{"compound": "clean (110) surface of tungsten", "system": "reaction MoCl5 → MoCl4* + Cl* at a full inhibitor layer of (3-aminopropyl)triethoxysilane (bound by APTES → SiC7H18NO2* + C2H5O*; 1.3 per nm²), 1.48 nm² cell", "method": "rev-vdW-DF2//r²SCAN+rVV10", "remark": "not checked against measurements; from a constrained structure, not a true saddle; the reference layer relaxed to a lower form", "transition-state energy referenced to the reactants at infinite separation [eV]": -4.11, "change in transition-state energy due to the inhibitor (inhibited − uninhibited, most favorable site on each) [eV]": 2.02}